r²SCAN gives N on O's site next to O on N's site in Si2N2O [Cmc21] (charge 0) a net Bader charge of one nitrogen atom located 3.7 Å from the centre of the defect of -2.31 e, a net Bader charge of one oxygen atom located 3.9 Å from the centre of the defect of -1.63 e, a net Bader charge of one nitrogen atom located 3.9 Å from the centre of the defect of -2.30 e and a net Bader charge of one nitrogen atom located 4.1 Å from the centre of the defect of -2.31 e. HSE06 on r²SCAN geometries gives an O atom (bonded to 1 Ga and 2 Zn; 3.07 Å from the defect) at an O vacancy (charge 0; the missing O was bonded to 2 Ga and 1 Zn; nearest metals Ga at 1.5 Å, Ga at 1.7 Å, Zn at 2.2 Å, Ga at 3.2 Å and Ga at 3.3 Å) in amorphous Ga-Zn oxide (Ga:Zn = 2:1) (remark: such values missed their lab check; a learned potential made the glass) a nuclear quadrupole coupling constant C_Q of ¹⁷O of 5.30 MHz. r²SCAN+rVV10 predicts that Zn-doped polar orthorhombic ZrO₂ (Pca2₁) with Zn on 3.12% of cation sites and charge-compensating vacancies on 1.56% of O sites ((111) film, biaxial strain ε = -2%, one quasi-random cation arrangement in a Zr₃₁ZnO₆₃ cell) has a density of 6.099 g/cm³ and an effective frequency of the polar phonons of 311 cm-1. r²SCAN gives gallium nitride [P6₃mc, hexagonal] (wurtzite phase, (101̄0) biaxial tension, equal in-plane strains, zero stress normal to the plane) an effective elastic constant of the slowest sound wave at a biaxial strain of 8% of 57.6 GPa and an effective elastic constant of the slowest sound wave at a biaxial strain of 12% of 45.0 GPa.